The arsenic interstitial in monoclinic InIr2O6 in #11 was studied in r2SCAN (remark: may include the filling of a band), where its As binding energy (one added atom) equals -0.80 eV.
Within r2SCAN, interstitial As in Ruddlesden-Popper Ba2ZrO4 in I4/mmm (remark: with one O atom pushed out of its site) is found to have an As binding energy (one added atom) of -3.84 eV and a relaxation volume Ω_rel of an interstitial arsenic atom of 28.3 Å³.
The arsenic interstitial in cubic BeCd3Se4 in #215 was studied in r2SCAN+rVV10, where its As binding energy (one added atom) equals -2.65 eV, its relaxation volume Ω_rel of an interstitial arsenic atom equals 26.0 Å³ and its As-induced change in net cell magnetic moment (one atom added) equals 1 Bohr magnetons.
The arsenic interstitial in rhombohedral C2NbV2 in #166 was studied in r2SCAN, where its As binding energy (one added atom) equals -2.73 eV, its relaxation volume Ω_rel of an interstitial arsenic atom equals 17.0 Å³ and its As-induced change in net cell magnetic moment (one atom added) equals 0.00 Bohr magnetons.
Within r2SCAN, the arsenic interstitial in tetragonal BeGe2N4Zn in #82 is found to have an As binding energy (one added atom) of -8.21 eV, a relaxation volume Ω_rel of an interstitial arsenic atom of 25.1 Å³ and an As-induced change in net cell magnetic moment (one atom added) of 1 Bohr magnetons.
Within r2SCAN, an arsenic interstitial in β-AsRh2 (remark: with the framework broken) is found to have an As binding energy (one added atom) of -1.82 eV.
The arsenic interstitial in triclinic AlGe in #2 was studied in r2SCAN, where its As binding energy (one added atom) equals -1.59 eV, its relaxation volume Ω_rel of an interstitial arsenic atom equals 19.7 Å³ and its As-induced change in net cell magnetic moment (one atom added) equals 0.00 Bohr magnetons.